At the PBEsol+D3(BJ) level, θ-Al2Cu shows a mean density of states in a window of roughly ±0.2 eV centred on E_F of 0.339 states/eV per atom. At the MACE-MPA-0 (machine-learned potential) level, a neutral Sn-on-Ge antisite (SnGe) (site 2 of 2) in SnGe2SiO8 (Pmmm) (36-atom cell, chemical potentials of the pure elements) shows a defect formation enthalpy ΔH_f of 0.68 eV. According to DFT (LDA), ordered Ga0.5Al0.5Sb (11-20) (R3m) (8.6-Å-thick slab) has a surface energy γ of 0.67 J/m². At the PET-OMat-S (machine-learned potential) level, In4NP2As (R3m) shows an average volume per atom of 24.5 Å³/atom. According to DFT (r2SCAN), KAgSb2S4 (C2) has a smallest interatomic separation of 2.448 angstrom. According to DFT (PBE), ordered In0.75Ga0.25P (P-43m) has an energy of mixing ΔE_mix (reference states: InP and GaP, both in space group F-43m) of 13.80 meV/atom. According to revPBE+D3(BJ), a 2D slab of ZnGa2S4 (R-3m) (2-layer) has an electron affinity (EA) of 3.93 eV. At the DFT (PBE) level, ilmenite-type LiTaO3 (0001) (4.8-Å-thick slab) shows an electron affinity (EA) of 2.09 eV. According to LDA (VWN), face-centered cubic Ag (001) (6.1-Å-thick slab) has a mean density of states in a window of roughly ±0.2 eV centred on E_F of 0.342 states/eV per atom. According to HSE06@PBE, a neutral S vacancy (VS) in ordered AlSe0.5S0.5 (R3m) (28-atom simulation cell) has a calculated largest energy gap near the Fermi level of 1.751 eV and a calculated energy gap between occupied and unoccupied states of 1.751 eV. According to PBE+U, 1T-Li2MnO2 (0001) (10.5-Å-thick slab) has a maximum atom-resolved spin moment of 4.505 Bohr magnetons. At the DFT (PBEsol) level, the neutral H interstitial (H(i)) in 2H-SiC (48-atom simulation cell) (remark: doubtful) shows a maximum atom-resolved spin moment of 0.161 Bohr magnetons.